Computed values

formula & case & functional & remark & co-adsorption energy of both molecules before reaction (negative if bound) [eV] & ΔEr from isolated reactants to desorbed products [eV] & reaction energy to the adsorbed products, referenced to the separated reactants, excluding desorption [eV] \\
\hline
hydroxylated α-cristobalite SiO2(101) with 4.9 single silanols per nm² & etch step (*O)3Si(OH) + HF(g) + HF(g) → (*O)2SiF(OH) + *OH + HF(g) (HF breaking the Si-O back bond, with a second HF as the proton's relay), 1.63 nm² surface cell & ωB97M-V//r²SCAN+rVV10 with a CCSD(T) cluster correction & not checked against measurements & -1.17 & 0.06 & -0.46 \\